DFT results

Y4PtAsSe2 (space group P2/m) | DFT-r2SCAN | occupation n_4d per Y atom: 2.0 | DOS-weighted average of E − EF over occupied Y 4d states: -3.12 eV | occupation n_5d per Pt atom: 9.0 | DOS-weighted average of E − EF over occupied Pt 5d states: -3.66 eV | occupation n_4s per As atom: 1.5 | DOS-weighted average of E − EF over occupied As 4s states: -11.17 eV